DFT results

Crystal, Space group, System, Functional, Remark, Result
Al3Ti, I4/mmm, "stoichiometric crystal, D022 structure", RPBE + transition-state theory with r²SCAN vibrations, the same calculation in r2SCAN missed its lab check on diffusion in compounds; a lower path may exist, "activation energy for net-transport (non-tracer) diffusion of Al along the c axis at 300 °C 3.26 eV; base-10 logarithm of the net-transport diffusion coefficient of aluminum along [001], as distinct from its tracer value, in cm²/s at 100 °C -44.3; base-10 logarithm of the net-transport diffusion coefficient of aluminum along [001], as distinct from its tracer value, in cm²/s at 300 °C -29.0; base-10 logarithm of the net-transport diffusion coefficient of aluminum along [001], as distinct from its tracer value, in cm²/s at 400 °C -24.7"
CuAl2 (copper dialuminide), I4/mcm, Cu-rich by 0.2 at.%, RPBE + transition-state theory with r²SCAN vibrations, the same calculation in r2SCAN missed its lab check on diffusion in compounds; a lower path may exist, "activation energy for net-transport (non-tracer) diffusion of Al along the c axis at 300 °C 1.49 eV; base-10 logarithm of the net-transport diffusion coefficient of aluminum along [001], as distinct from its tracer value, in cm²/s at 100 °C -22.7; base-10 logarithm of the net-transport diffusion coefficient of aluminum along [001], as distinct from its tracer value, in cm²/s at 300 °C -15.7; base-10 logarithm of the net-transport diffusion coefficient of aluminum along [001], as distinct from its tracer value, in cm²/s at 400 °C -13.7"
CuAl, C2/m, "0.2 at% Al above stoichiometry, axes chosen so that β = 125°", r²SCAN + transition-state theory with r²SCAN vibrations, this method missed its lab check on diffusion in compounds; leaves out a mechanism that could be faster; a lower path may exist, "local Arrhenius slope at 300 °C, as an activation energy, of the net-transport (not tracer) diffusivity of Al in the b direction 1.57 eV; base-10 logarithm of the net-transport diffusion coefficient of aluminum along [010], as distinct from its tracer value, in cm²/s at 100 °C -23.6; base-10 logarithm of the net-transport diffusion coefficient of aluminum along [010], as distinct from its tracer value, in cm²/s at 300 °C -16.1; base-10 logarithm of the net-transport diffusion coefficient of aluminum along [010], as distinct from its tracer value, in cm²/s at 400 °C -14.1; pre-exponential factor of the net-transport (non-tracer) diffusion coefficient of Al along the b axis 0.005 cm²/s; activation volume of the non-tracer, net-transport diffusivity of Al in the [010] direction -0.20 atomic volumes"
Al8Mo3, C2/m, "0.2 at% Mo above stoichiometry, axes chosen so that β = 101°", r²SCAN + transition-state theory with r²SCAN vibrations, this method missed its lab check on diffusion in compounds; a lower path may exist, activation energy for net-transport (not tracer) diffusion of Al along the a axis at 300 °C 2.77 eV; log₁₀ of the a-axis Al diffusivity for net mass transport (not the tracer diffusivity) in cm²/s at 100 °C -39.0; log₁₀ of the a-axis Al diffusivity for net mass transport (not the tracer diffusivity) in cm²/s at 300 °C -25.9; log₁₀ of the a-axis Al diffusivity for net mass transport (not the tracer diffusivity) in cm²/s at 400 °C -22.3; pre-exponential factor of the net-transport (not tracer) diffusion coefficient of Al along a 0.03 cm²/s; activation volume for net-transport (non-tracer) diffusion of Al along the a axis 0.70 atomic volumes